Computed values

Crystal & Space group & Case & Functional & Remark & Result \\
\hline
rhombohedral IrRh$_2$Ni$_2$Al$_5$ & R3m & - & DFT-r2SCAN & - & volume per atom 12.8 Å3/atom \\
cubic MgCu$_4$Bi & F$\bar{4}$3m & Sn$_\text{Bi}$ center, x_Sn = 12.5% & DFT-r2SCAN & - & DOS near E$_F$ (about ±0.4 eV) 0.282 states/eV per atom \\
monoclinic CsNaMgO$_2$(001) slab & C2/c & 9.7 Å thick film & SCAN+rVV10 & - & ionization energy 3.29 eV \\
tetragonal In$_2$Cu$_2$BiSb & P$\bar{4}$m2 & - & BEEF-vdW & doubtful: it includes the strain energy of another functional's geometry & enthalpy of mixing ΔH$_{mix}$ from the F$\bar{4}$3m end members InCuSb and InCuBi -0.243 meV/atom \\
monoclinic Hg$_2$Zn$_3$Te$_5$ & Cm & Ga$_\text{Hg}$ center (site 1 of 2), 1 in every 6 substituted & DFT (LDA) & - & calculated energy gap between occupied and unoccupied states 0.000 eV \\
tetragonal Rb$_2$MgCl$_2$Br$_2$(100) slab & I4/mmm & 12.5 Å thick film & vdW-DF-cx & - & electron affinity 1.49 eV \\
Pt3S2Te2Se2 & - & sheet & DFT-HSE06 & - & calculated energy gap 1.29 eV \\
Y2Sc2Ge2N & I4/mmm & neutral C interstitial, 35-atom cell, from the pure elements & DFT-HSE06 & doubtful: it includes the strain energy of another functional's geometry & formation enthalpy 1.01 eV \\
orthorhombic VFe$_2$Pt$_6$ & Fmmm & - & DFT-PBEsol & doubtful & volume per atom 14.0 Å3/atom \\
tetragonal CaAl$_2$Se$_4$ & I422 & - & DFT-PBEsol & - & volume per atom 24.3 Å3/atom \\
trigonal nickel selenide & P$\bar{3}$m1 & two-dimensional structure, number of layers: 1 & r2SCAN+rVV10 & - & mean NN distance 2.303 Å; z$_{max}$ − z$_{min}$ of the atomic positions 3.228 Å; a-axis lattice constant 3.678 Å \\
211 MAX phase vanadium aluminum carbide & - & Ag$_\text{Al}$ center, 1 in every 8 substituted & OFR2 & doubtful: it includes the strain energy of another functional's geometry & substitutional energy 1.38 eV \\
triclinic Co$_4$PdPt$_5$Ni$_2$ & P1 & - & DFT-r2SCAN & - & DOS near E$_F$ (about ±0.4 eV) 0.838 states/eV per atom; spin polarisation near the Fermi level -60.10 %; largest local spin magnetic moment μ$_{spin}$ 2.174 μ_B; enthalpy of mixing ΔH$_{mix}$ from the Cm end members Co$_2$Pd$_3$Ni and Co$_2$Pt$_3$Ni -6.583 meV/atom \\
Ni6TiGe4 & P-6m2 & - & DFT-PBEsol & - & formation energy per atom -0.42 eV per atom \\
monoclinic LaY$_3$Ni$_4$O$_{10}$ & Pm & - & PET-MAD-S 1.6 (machine-learned potential) & - & speed of sound (shear waves, polycrystal) 3.162 km/s; Debye temperature from elastic constants 462.6 K \\
Zr$_6$S$_3$Se$_8$Cl & - & two-dimensional structure, well-separated dopants & vdW-DF-cx & doubtful & electron work function 5.08 eV \\
Cr4VTe8 & P-3m1 & Bi substituting for Te (3-fold site), 1 in 16 & DFT-r2SCAN & - & substitutional energy 1.45 eV \\
monoclinic Hf$_3$Ni$_2$Si$_4$(010) slab & C2/m & 7.8 Å thick film & DFT-PBEsol & - & DOS near E$_F$ (about ±0.2 eV) 0.476 states/eV per atom \\
orthorhombic WCr & Imma & - & DFT-r2SCAN & - & formation energy per atom 0.20 eV per atom \\
tetragonal Sc$_4$FeRuPd$_2$ & P4/mmm & - & TM & doubtful: it includes the strain energy of another functional's geometry & enthalpy of mixing ΔH$_{mix}$ from the P4/mmm end members Sc$_2$RuPd and Sc$_2$FePd 7.028 meV/atom \\
CoAuSn$_4$ & - & slab cut parallel to the (10$\bar{1}$0) plane, thickness ≈ 8 Å, indexed as {211} in the underlying cubic cell, Bi substituted for the outermost Sn & DFT-HSE06 & doubtful: a label or description may not fit the structure that was computed & DOS near E$_F$ (about ±0.2 eV) 0.358 states/eV per atom \\
MgCd3Se4 & P3m1 & neutral Cd vacancy (site 2 of 3), 32-atom cell & mBEEF & doubtful & total spin moment per cell 1.998 μ_B \\
zinc-blende TiC & F-43m & neutral Ti vacancy, 54-atom cell & DFT-PBEsol & - & largest local spin magnetic moment μ$_{spin}$ 0.136 μ_B \\
rhombohedral rubidium calcium chloride(11$\bar{2}$0) slab & R3c & 3.8 Å thick film & DFT-r2SCAN & - & calculated energy gap 5.25 eV \\
hexagonal Zr$_3$RhPd$_2$Al$_3$(10$\bar{1}$0) slab & P$\bar{6}$2m & 12.4 Å thick film & DFT-r2SCAN & - & electron work function 3.71 eV \\
trigonal KAg$_3$CdC$_6$N$_6$ & P312 & neutral V$_\text{C}$ center, 34-atom supercell, referenced to the pure elements & DFT-PBEsol & doubtful: it relaxed to a cell whose proportions differ from the given one's by over 8% & formation enthalpy 3.40 eV \\
Pt2Se3Te & Pm & Sb substituting for Te, 1 in 4 & DFT-r2SCAN & - & DOS near E$_F$ (about ±0.4 eV) 0.233 states/eV per atom \\
cubic ZrCo$_2$Al & Pm$\bar{3}$m & - & rev-vdW-DF2 & - & calculated energy gap 0.00 eV \\
orthorhombic V$_2$AuS$_4$(100) slab & Imm2 & 6.3 Å thick film & DFT-r2SCAN & - & mean NN distance 2.247 Å; film thickness measured between the outermost atomic centers 5.168 Å; shortest interatomic distance 2.135 Å \\
tetragonal Ca$_2$Ir$_2$GeSi & P4mm & neutral V$_\text{Si}$ center, 24 atoms per supercell & DFT-r2SCAN & - & mean outward relaxation of the nearest neighbours around the defect -0.020 Å; maximum displacement of a host atom from its unrelaxed position 0.121 Å \\
V3Cr5 & P4/mmm & neutral O interstitial, 32-atom cell & DFT-r2SCAN & - & DOS near E$_F$ (about ±0.4 eV) 0.614 states/eV per atom \\
tetragonal NbNi$_4$Al$_5$(101) slab & P4/mmm & 8.4 Å thick film & optB86b-vdW & - & DOS near E$_F$ (about ±0.2 eV) 0.594 states/eV per atom \\